First-principles data

gaseous V(NtBu)Cl3, name: (tert-butylimido)trichlorovanadium by ωB97M-V//ωB97X-D3(BJ) -> proportion of V 3d character in the extra electron's orbital in the optimised anion structure 75 %, proportion of Cl 3p character in the extra electron's orbital in the optimised anion structure 19 %, root-mean-square (RMS) radius of the orbital occupied by the extra electron in the geometry-optimized anion 1.3 Å